DFT results

am-HfO$_{2}$ with a surface F concentration of 6.7 at./nm², surface Hf atom (bonded to 3 O and 4 F, and to N of the adsorbate; 2.6 Å below the adsorbate-free surface's top heavy atom) beside intact adsorbed SiMe2(NMe2)2, coverage 0.84 per nm²
functional: r²SCAN ΔSCF on r²SCAN+rVV10 geometries
remark: its lab check passed, but had no case like this; one small patch, and a learned potential made the glass; the surface is metastable, as it has a lower form; less sure for a transition metal in a compound
Hf 4f7/2 chemical shift referenced to the substrate's own Hf 4f7/2 line: 0.82 eV
ΔBE_initial(Hf 4f7/2) vs. substrate peak: 0.74 eV
final-state contribution to the Hf 4f7/2 core-level shift relative to the substrate peak: 0.08 eV